Simulation summary

Formula  Symmetry  Case  Functional  Theoretical band gap [eV]
Zn2GeS4  I-42m  (101) surface, 14.0 Å film  DFT (LDA)  2.38